First-principles data

hydroxylated monoclinic HfO2(-111), with 2.3 terminal OH, 2.3 bridging OH and 2.3 H2O per nm², surface O atom (bonded to 3 Hf, and to Mg of the adsorbate; 1.8 Å below the adsorbate-free surface's top heavy atom) beside the adsorbed product of the step O-H* + MgCp2 → O-Mg(C5H5)* + CpH, coverage 0.76 per nm² / r²SCAN ΔSCF on r²SCAN+rVV10 geometries (remark: its lab check passed, but had no case like this; the product may have lower forms) / BE(O 1s) relative to E_vac of the surface prior to adsorption (single-line experimental calibration): 534.63 eV / O 1s core-level shift with respect to the substrate line: -0.11 eV / initial-state contribution to the substrate-referenced oxygen 1s binding-energy shift: -0.24 eV / final-state contribution to the O 1s core-level shift relative to the substrate peak: 0.13 eV
OH- and H-passivated Ge(100)-2×1 (one of each per dimer, OH lining one side of the row and H the other), surface O atom (bonded to H and Ge, and to Zr of the adsorbate; 0.1 Å above the adsorbate-free surface's top heavy atom) beside the adsorbed product of the step O-H* + ZrCl4 → O-ZrCl3* + HCl, surface concentration Γ = 0.78 nm⁻² / r²SCAN ΔSCF on r²SCAN+rVV10 geometries (remark: its lab check passed, but had no case like this; the product may have lower forms) / BE(O 1s) relative to E_vac of the surface prior to adsorption (single-line experimental calibration): 536.94 eV
bare Mo(110) surface, O atom (bonded to C and Ti, and to Mo of the surface; one of 2 alike) of intact adsorbed Ti(OiPr)4, surface concentration Γ = 0.65 nm⁻² / PBEsol ΔSCF on r²SCAN+rVV10 geometries (remark: its lab check passed, but had no case like this) / O 1s core-level binding energy relative to E_F (calibrated against one experimental peak): 531.81 eV
hydroxylated monoclinic ZrO₂(1̄11) surface (4.5 bridging OH/nm²), surface O atom (bonded to 3 Zr, and to Hf of the adsorbate; 1.0 Å below the adsorbate-free surface's top heavy atom) beside intact adsorbed Hf(OMe)4, surface concentration Γ = 0.75 nm⁻² / HSE06 ΔSCF on r²SCAN+rVV10 geometries (remark: its lab check passed, but had no case like this; a bond of the surface opens) / BE(O 1s) relative to E_vac of the surface prior to adsorption (single-line experimental calibration): 534.82 eV / O 1s core-level shift with respect to the substrate line: 0.19 eV